{"formula": "MgPb₃", "sg": "No. 221", "xc": "DFT-PBE", "mean Fermi speed [10⁵ m/s]": 7.447, "Voigt–Reuss–Hill shear modulus [GPa]": 10.19, "modulus of elasticity (Hill average) [GPa]": 28.08, "elastic modulus C11 [GPa]": 46.73, "elastic modulus C12 [GPa]": 34.52, "elastic modulus C44 [GPa]": 14.35}
{"formula": "rock-salt InN", "sg": "Fm-3m", "xc": "DFT-r2SCAN", "Voigt–Reuss–Hill shear modulus [GPa]": 110.0, "modulus of elasticity (Hill average) [GPa]": 275.9, "elastic modulus C11 [GPa]": 294.4, "elastic modulus C12 [GPa]": 132.4, "elastic modulus C44 [GPa]": 135.1}